orthorhombic Cu1 K2 P1 in Cmcm, temperature: 600, doping: 21 | a relaxation time of 10 fs in r²SCAN with spin-orbit coupling | maximum n-type power factor at 600 K (τ = 10 fs) 10.3 μW/(cm K²) | maximum p-type power factor at 600 K (τ = 10 fs) 19.7 μW/(cm K²)
NiHf2S4 in Cm, temperature: 600, doping: 21 | a relaxation time of 10 fs in r²SCAN with spin-orbit coupling | maximum n-type power factor at 600 K (τ = 10 fs) 36.3 μW/(cm K²) | maximum p-type power factor at 600 K (τ = 10 fs) 15.0 μW/(cm K²)
cubic Cl6 K1 Nb1 in F4̄3m, temperature: 600, doping: 21 | a relaxation time of 10 fs in r²SCAN with spin-orbit coupling | maximum n-type power factor at 600 K (τ = 10 fs) 34.8 μW/(cm K²) | maximum p-type power factor at 600 K (τ = 10 fs) 44.1 μW/(cm K²)
orthorhombic Au1 Bi1 Rb2 in Cmcm, temperature: 600, doping: 19 | a relaxation time of 10 fs in r²SCAN | maximum n-type power factor at 600 K (τ = 10 fs) 42.6 μW/(cm K²) | maximum p-type power factor at 600 K (τ = 10 fs) 24.6 μW/(cm K²)
LaAlH6 in R-3m, temperature: 600, doping: 21 | a relaxation time of 10 fs in r²SCAN with spin-orbit coupling | maximum n-type power factor at 600 K (τ = 10 fs) 71.1 μW/(cm K²) | maximum p-type power factor at 600 K (τ = 10 fs) 45.7 μW/(cm K²)
tetragonal Nd1 O1 Sb1 Zn1 in P4/nmm, temperature: 600, doping: 20 | a relaxation time of 10 fs in r²SCAN with spin-orbit coupling | maximum n-type power factor at 600 K (τ = 10 fs) 10.3 μW/(cm K²) | maximum p-type power factor at 600 K (τ = 10 fs) 36.9 μW/(cm K²)
tetragonal Br4 O1 U1 in I4/m, temperature: 600, doping: 20 | a relaxation time of 10 fs in r²SCAN with spin-orbit coupling | maximum n-type power factor at 600 K (τ = 10 fs) 6.2 μW/(cm K²) | maximum p-type power factor at 600 K (τ = 10 fs) 12.4 μW/(cm K²)
Ca2RuH4 in I4/mmm, temperature: 600, bands: hse06, doping: 21 | Boltzmann transport at a constant relaxation time (r²SCAN's bands fitted to HSE06's, with spin-orbit coupling) | maximum n-type power factor at 600 K (τ = 10 fs) 5.2 μW/(cm K²) | doping-optimised n-type power factor along the most favourable axis at 600 K for a 10 fs scattering time 5.6 μW/(cm K²) | n-type power factor anisotropy at 600 K (best-axis peak over worst-axis value at the same doping) 1.1 | p-type Seebeck coefficient S (CRTA, p = 10²¹ cm⁻³, T = 600 K) 252 μV K⁻¹ | m*_cond (p = 10²¹ cm⁻³, T = 600 K) 5.35 m₀ | N_v*K* at 600 K for a hole density of 10²¹ cm⁻³ 1.7
tetragonal H3 Pr1 in I4/mmm | a relaxation time of 10 fs in r²SCAN with spin-orbit coupling | maximum n-type power factor at 600 K (τ = 10 fs) 57.4 μW/(cm K²) | maximum p-type power factor at 600 K (τ = 10 fs) 22.6 μW/(cm K²)
monoclinic Hg5 O3 in C2, temperature: 600, doping: 20 | a relaxation time of 10 fs in r²SCAN with spin-orbit coupling | maximum n-type power factor at 600 K (τ = 10 fs) 10.3 μW/(cm K²) | maximum p-type power factor at 600 K (τ = 10 fs) 28.3 μW/(cm K²)